Computed values

| Compound | System | Method | Remark | Initial-state Ga 1s binding-energy shift (relative to its element's mean in the defect-free film) [eV] | Initial-state Ga 1s binding-energy shift (relative to the same atom without the defect) [eV] |
|---|---|---|---|---|---|
| non-crystalline InGaZnO4 | Ga atom (bonded to 4 O; 3.55 Å from the defect) at an O vacancy holding one H (charge +1; as H on metal; the missing O was bonded to 2 In, 1 Ga and 1 Zn; nearest metals In at 2.0 Å, Zn at 2.1 Å, Ga at 2.2 Å, In at 2.8 Å and Zn at 3.2 Å) | r²SCAN | not checked against measurements; a learned potential made the glass; without the cell's charged background, about 0.2 eV higher per unit of positive charge; with the core hole its sign may differ | -0.02 | 0.07 |